Computed values

Task: estimate the GGA-PBEsol result for tetragonal thallium aluminum fluoride TlAlF<sub>4</sub> (No. 140) (-0.75% biaxial strain in the (110) plane).
Answer: CBM effective mass 0.52 m₀

Task: estimate the GGA-PBE result for tetragonal potassium indium selenide KInSe<sub>2</sub> (No. 122) (-1% biaxial strain in the (001) plane).
Answer: CBM effective mass 0.29 m₀

Q: What does GGA-PBE give for rhombohedral potassium yttrium fluoride KYF<sub>4</sub> (No. 166)?
A: The CBM effective mass is 0.56 m₀.

Task: estimate the GGA-PBEsol result for trigonal ordered Sn<sub>0.2</sub>Si<sub>0.8</sub>C (No. 156) (+3% uniaxial strain along [1-100], other dimensions held).
Answer: CBM effective mass 0.42 m₀